* Sr2Y2Se5 (space group Pbam, #55): r2SCAN meta-GGA mass density 4.73 g/cc, energy relative to competing phases 29 meV atom⁻¹, E_coh per atom 4.99 eV atom⁻¹